First-principles data

orthorhombic NaCsC2 (space group Pbcm)
functional: r²SCAN
elastic constant (C44): 12.9 GPa
elastic constant (C55): 6.3 GPa
elastic constant (C66): 8.3 GPa